Computed values

## BaNa2HfSe3S [Cm]
PBEsol results
hole eff. mass (directional harmonic avg.): 0.931 mₑ
G_H: 12.13 GPa
E_Hill: 31.73 GPa
polycrystalline Poisson's ratio ν (Hill average): 0.308
polycrystalline P-wave velocity: 2.979 km s⁻¹

## PdAg intermetallic [P-6m2]
BEEF-vdW results
basal-plane ρλ: 8.751 10⁻¹⁶ Ω m²
c-axis resistivity scaling figure of merit (ρ_0λ): 13.73 10⁻¹⁶ Ω m²

## Ba3MgAg2 intermetallic [P4/mmm]
PET-MAD-S 1.6 (machine-learned potential) results
volume: 35.7 Å³ per atom

## Ge5SnS5Te [P3m1]
PBEsol results
remark: without LO-TO splitting
top zone-centre optical mode: 327 cm^-1

## barium copper telluride BaCu2Te2 [P-3m1]
PBEsol results
calculated E_g^dir: 0.745 eV

## lanthanum yttrium copper germanide LaYCu2Ge2 [P-3m1]
PBEsol results
basal-plane ρλ: 26.22 10⁻¹⁶ Ω m²
c-axis resistivity scaling figure of merit (ρ_0λ): 51.38 10⁻¹⁶ Ω m²
polycrystalline Poisson's ratio ν (Hill average): 0.244
polycrystalline P-wave velocity: 4.908 km s⁻¹
polycrystalline shear wave velocity: 2.856 km s⁻¹
Debye temperature from elastic constants: 348.7 K

## Lu3CuO6 [P-1], +3% uniaxial strain along [100], other dimensions held
MACE-MPA-0 (machine-learned potential) results
lowest zone-centre optic mode frequency (negative when imaginary): 73.65 cm^-1

## potassium copper fluoride KCuF2 [I-42d]
rev-vdW-DF2 results
volume: 15.8 Å³ per atom

## hafnium tantalum niobium carbide HfTa2NbC4 [Pmmm]
PBEsol results
compression modulus: 314 GPa

## KInSi [P-6m2]
PBEsol results
ΔH_f: -0.01 eV per atom

## cubic GaSb, +2.4% shear deformation between [001] and [110]
rev-vdW-DF2 results
strain energy: 1.861 meV atom⁻¹
σ_shear: 0.808 GPa

## hafnium tin zirconium carbide HfSn3Zr4C2 [Fmmm]
LDA results
DOS near E_F (about ±0.2 eV): 0.795 states/eV per atom